{"compound": "P₂Se₂O₉", "space_group": "Cc, monoclinic", "method": "r²SCAN", "mh* (5° from a*) [m₀]": 1.7, "effective mass of holes at 5° to the c-axis [m₀]": 2.0, "hole effective mass along b [m₀]": 2.4}
{"compound": "hafnium nickel antimonide (Hf₆NiSb₂)", "space_group": "P6̄2m, hexagonal", "method": "r²SCAN", "spectral width of the hyperbolic regime [eV]": 0.10, "average interband contribution to Im(ε) in the 800–2500 nm range": 29}